DFT results

Calculations on intermetallic Ti2NbPd (space group P4/mmm, #123) with PBEsol yield an energy of formation of -0.34 eV/atom.
Experiment gives AgAlSnSe4 (tetragonal) a band gap of 1.85 eV. Calculations on AgAlSnSe4 (silver aluminum tin selenide) (space group Imma, #74) with HSE06 yield a theoretical widest gap near the Fermi level of 0.717 eV and a theoretical gap between filled and empty levels of 0.717 eV.
With optB86b-vdW, we obtain for Sc3RuPt2 (space group P-3m1) (remark: doubtful: it includes the strain energy of another functional's geometry) an energy of formation of -1.05 eV/atom.
With PBEsol, we obtain for the (010) surface of Sr2AuN (space group P21/m) (7.8 Å film) a mean distance to the nearest neighbour of 2.615 Å, a distance between the film's outermost nuclei of 5.284 Å and a shortest distance between two atoms of 2.506 Å.
With r²SCAN, we obtain for the (11-20) surface of PdSnSe2 (palladium tin selenide) (space group R-3m, #166) (slab thickness = 3.9 Å) a work function of 4.68 eV.
Calculations on the (110) intermetallic Ni3InAl2 surface (space group P4/mmm, #123) (slab thickness = 6.2 Å) with r²SCAN (remark: doubtful) yield a density of states within about 0.2 eV of the Fermi level of 0.549 states/eV per atom.
With HSE06, we obtain for the (10-10) surface of TaWN (tantalum tungsten nitride) (space group P31m, #157) (slab thickness = 9.0 Å) a theoretical band gap of 0.00 eV.
With HISS, we obtain for the (100) surface of Ag2InBS4 (space group I-4) (5.5 Å film) an electron affinity of 3.71 eV.
Calculations on a slab cut parallel to the (110) plane of ThSe (thorium selenide) (approx. thickness 10 Å, Y instead of the outermost Th) with r²SCAN yield a work function of 2.20 eV.
With MACE-MPA-0 (machine-learned potential), we obtain for intermetallic Li11MgNi4Ag2 (space group Cm, #8) a volume of 14.3 Å³/atom.
With vdW-DF-C09, we obtain for the (11-20) intermetallic Ba2MgAu surface (space group R3m, #160) (slab thickness = 4.7 Å) (remark: doubtful) a density of states within about 0.2 eV of the Fermi level of 0.710 states/eV per atom.
Calculations on Pu4As3P (space group Pm-3m) with SevenNet-0 (machine-learned potential) yield an energy of formation of -1.17 eV/atom.
With HSEsol, we obtain for Cl at the Te position in Cu2ZnAlTe4 (copper zinc aluminum telluride) (space group I-42m, #121) (1 in every 16 substituted) a density of states within about 0.4 eV of the Fermi level of 0.312 states/eV per atom.
With r²SCAN+SOC, we obtain for the (100) intermetallic WRu4Al3 surface (space group I4/mmm, #139) (slab thickness = 4.2 Å) a work function of 4.78 eV.
Calculations on Mg3WO6 (magnesium tungsten oxide) (space group R-3, #148) with WC (remark: doubtful: it includes the strain energy of another functional's geometry) yield an energy of formation of -2.58 eV/atom.
Calculations on Hf2Au8Zn (space group C2/m) with LDA yield a density of states within about 0.4 eV of the Fermi level of 0.320 states/eV per atom.
Calculations on the neutral Sc vacancy (13-fold site) in intermetallic Mg3Sc4Rh (space group P4/mmm, #123) (32-atom supercell, referenced to the pure elements) with LDA (remark: doubtful: it includes the strain energy of another functional's geometry) yield a defect formation energy of 2.00 eV.
Calculations on Ca4Ir4Ga2SiGe (space group I4mm, #107) with GAM yield a density of states within about 0.4 eV of the Fermi level of 0.465 states/eV per atom and an energy of mixing from Ca2Ir2GaSi and Ca2Ir2GaGe in the P4mm structure of 0.219 meV/atom.
With r²SCAN+D3(BJ), we obtain for the (101) ordered Sn0.5Ge0.5Se2 surface (space group P-42c, #112) (slab thickness = 15.1 Å) a surface energy of 0.40 J/m2.
Calculations on the (010) intermetallic CoCu3 surface (space group C2/m, #12) (slab thickness = 3.7 Å) with PBEsol+DMFT yield a theoretical band gap of 0.00 eV.
Calculations on Co at the Zn position in chalcopyrite ZnSnAs2 (space group I-42d, #122) (1 in every 10 substituted) with PBEsol (remark: doubtful: the moment doesn't fit the electron count, so bands are partly filled on this k-mesh) yield a theoretical gap between filled and empty levels of 0.000 eV.
Calculations on the (010) PbCdOCl2 surface (space group P21/c, #14) (slab thickness = 6.0 Å) with PBEsol yield an ionization energy of 6.94 eV.
Calculations on a (101) film of La2PdGa10 (about 13 Å thick (on the ordered crystal's own axes), with Al for the outermost Ga) with r²SCAN yield a theoretical band gap of 0.00 eV.
Calculations on Sb at the S position (site 5 of 5) in W2Mo2S5Se3 (space group Cm, #8) (with 10% antimony) with r²SCAN+D3(BJ) yield a lattice constant a of 26.21 Å, a lattice constant b of 3.232 Å, a lattice constant c of 5.594 Å, a mean distance from the doped site to its 3 nearest neighbours of 2.759 Å and a change in volume per atom of 2.299 %.